Calculations on S diffusion along the Σ11 (113)[1-10] symmetric tilt grain boundary in fcc Ag with RPBE (remark: the same calculation in r2SCAN missed its lab check) yield a migration barrier of the pair of substitutional S and a vacancy on Ag sites (along [1-10]) of 0.49 eV, a migration barrier of the pair of substitutional S and a vacancy on Ag sites (along [33-2]) of 0.64 eV, a migration barrier of the S interstitial or interstitialcy (along [1-10]) of 0.61 eV and a migration barrier of the S interstitial or interstitialcy (along [33-2]) of 0.75 eV.